Calculated properties

[PBE0-D3(BJ)] gas-phase reaction MgF2 → MgF + F (remark: not checked against measurements): bond dissociation enthalpy at 298 K = 554.1 kJ/mol, reaction entropy at 298 K and 1 bar = 133 J/(mol K)
[r2SCAN-D4//PBE0-D3(BJ)] gas-phase reaction PbCl3 → PbCl2 + Cl: bond dissociation enthalpy at 298 K = 126.7 kJ/mol
[PBE0-D3(BJ)] gas-phase reaction MoO2(iPr-amd)2 → MoO(iPr-amd)2 + O, iPr-amd: N,N'-diisopropylacetamidinato (remark: not checked against measurements; the functionals disagree widely): bond dissociation enthalpy at 298 K = 507.6 kJ/mol, reaction entropy at 298 K and 1 bar = 143 J/(mol K)
[CCSD(T)//PBE0-D3(BJ)] gas-phase reaction PI3 → PI2 + I: bond dissociation enthalpy at 298 K = 177.0 kJ/mol
[ωB97M-V//PBE0-D3(BJ)] the gas-phase reaction Ti(NH2)4 → Ti(NH2)3 + NH2 (remark: not checked against measurements): bond dissociation enthalpy at 298 K = 345.2 kJ/mol, Gibbs energy of reaction at 298 K and 1 bar = 297 kJ/mol, Gibbs energy of reaction at 500 K and 1 bar = 264 kJ/mol, Gibbs energy of reaction at 700 K and 1 bar = 232 kJ/mol
[CCSD(T)//PBE0-D3(BJ)] the gas-phase reaction Re(CO)4 → Re(CO)3 + CO (remark: not checked against measurements; the program warned about an electronic state): bond dissociation enthalpy at 298 K = 183.2 kJ/mol
[CCSD(T)//PBE0-D3(BJ)] the gas-phase reaction CuCp(thf) → CuCp + THF, thf: tetrahydrofuran: bond dissociation enthalpy at 298 K = 119.2 kJ/mol
[ωB97M(2)//PBE0-D3(BJ)] gas-phase reaction SnCl4(OH2) → SnCl4 + H2O (remark: not checked against measurements): bond dissociation enthalpy at 298 K = 25.3 kJ/mol